- H₂S on AlN(0001) where each top Al atom carries either NH₂ (three in four) or NH₃ (one in four), 1.00 intact molecules per nm²: r2SCAN+rVV10 (remark: not checked against measurements; the slab has an unscreened polarization field) adsorption energy, defined as E(adsorbate/surface) − E(surface) − E(free adsorbate) -0.27 eV
- clean CoO(100) slab, top Co atom (originally bonded to 5 O) carrying 2 hfac (the surface has 2 H on its O atoms), 1.42 nm² slab cell: r2SCAN+rVV10 (remark: crowded by its periodic images) Bader charge on Co 1.28 e, summed ligand Bader charge -1.79 e, Co atom outward displacement 0.98 Å, bond length from the Co atom to its nearest bonded surface atom 1.92 Å, residual coordination number of the Co atom to the surface 2